DFT (r2SCAN) predicts that a Sc-on-Zr substitution next to a Ca-on-Zr substitution in monoclinic ZrO₂ [P2₁/c] (remark: the host may rearrange around Ca_Zr–Sc_Zr(-1)) has a metastable (-/2-) CTL above the VBM of 1.06 eV.